HfO<sub>2</sub>(001) (monoclinic, clean surface), F atom (bonded to Mo, and to 2 Hf of the surface) of intact adsorbed MoF6, coverage 0.95 × 10¹⁴ cm⁻² by HSE06 ΔSCF on r2SCAN+rVV10 geometries (remark: its lab check passed, but had no case like this; the surface is metastable, as it has a lower form; partly dissociated, with a bond stretched by over 18%; at best metastable, as a reacted form is lower; a bond of the surface opens) -> binding energy E<sub>b</sub> of the fluorine 1s level with respect to the vacuum level of the surface without adsorbates (calibrated to one measured line) 691.01 eV
hydroxylated monoclinic ZrO<sub>2</sub> (-111) facet with 4.5 μ-OH groups per nm², F atom (bonded to C; one of 7 alike) of intact adsorbed octafluorocyclobutane, coverage 0.75 × 10¹⁴ cm⁻² by HSE06 ΔSCF on r2SCAN+rVV10 geometries (remark: its lab check passed, but had no case like this) -> binding energy E<sub>b</sub> of the fluorine 1s level with respect to the vacuum level of the surface without adsorbates (calibrated to one measured line) 694.24 eV
(111) face of silicon whose topmost atoms each carry a single fluorine atom, surface F atom (bonded to Si, and to Zr of the adsorbate; level with the adsorbate-free surface's top heavy atom) beside reacted ZrCl4 (split into Cl3FZr (with F from the slab, on F) and Cl (on Si)), coverage 0.87 × 10¹⁴ cm⁻² by r2SCAN ΔSCF on r2SCAN+rVV10 geometries (remark: its lab check passed, but had no case like this; an idealized termination; other products may be lower) -> binding energy E<sub>b</sub> of the fluorine 1s level with respect to the vacuum level of the surface without adsorbates (calibrated to one measured line) 692.47 eV
AlN(10-10), with one NH2 on each top Al and one H on each top N, F atom (in F5W; bonded to W; accepting an H bond from N) of reacted WF6 (split into F5H2NW (with NH2 from the slab, on N) and F (on Al)), coverage 1.08 per nm² by HSE06 ΔSCF on r2SCAN+rVV10 geometries (remark: its lab check passed, but had no case like this; other products may be lower) -> binding energy E<sub>b</sub> of the fluorine 1s level with respect to the vacuum level of the surface without adsorbates (calibrated to one measured line) 689.72 eV
bare (110)-oriented tungsten surface, F atom (bonded to C, and to W of the surface; one of 3 alike) of intact adsorbed hexafluorobutadiene, coverage 0.88 × 10¹⁴ cm⁻² by RPBE ΔSCF on r2SCAN+rVV10 geometries (remark: its lab check passed, but had no case like this; at best metastable, as a reacted form is lower) -> F 1s BE (vs. E<sub>F</sub>, one-point calibration to experiment) 685.46 eV
fluorinated bixbyite Y<sub>2</sub>O<sub>3</sub>(111) surface (3.1 bridging F/nm²), F atom (in C5HF6O2; bonded to C; 1.6 Å above the adsorbate-free surface's top heavy atom; one of 2 alike) of reacted hexafluoroacetylacetone (enol) (split into C5HF6O2 (on Y) and H (on O)), coverage 0.52 × 10¹⁴ cm⁻² by r2SCAN ΔSCF on r2SCAN+rVV10 geometries (remark: its lab check passed, but had no case like this; other products may be lower) -> binding energy E<sub>b</sub> of the fluorine 1s level with respect to the vacuum level of the surface without adsorbates (calibrated to one measured line) 693.58 eV
bare (100)-oriented germanium surface with asymmetric dimers in a primitive (2×2) pattern, F atom (bonded to C; F-C 1.37 Å; one of 4 alike) of intact adsorbed hexafluorobutadiene, coverage 0.78 × 10¹⁴ cm⁻² by r2SCAN ΔSCF on r2SCAN+rVV10 geometries (remark: its lab check passed, but had no case like this) -> binding energy E<sub>b</sub> of the fluorine 1s level with respect to the vacuum level of the surface without adsorbates (calibrated to one measured line) 691.14 eV
Al2O3 on Al0.25Ga0.75N(0001), added F atom (bonded to 1 Al at 1.91 Å; 1.4 Å into the Al0.25Ga0.75N from the interface at the Ga face (0001) of Al0.25Ga0.75N) at an N vacancy with added F (charge +2; 1.4 Å into the Al0.25Ga0.75N from the interface at the Ga face (0001) of Al0.25Ga0.75N) in a stack by HSE06 ΔSCF (remark: atoms' shifts narrowly missed their lab check; one small model of the interface; the glass has partly ordered) -> F 1s BE referenced to the Al<sub>0.25</sub>Ga<sub>0.75</sub>N VBM (calibrated to a single experimental peak) 685.46 eV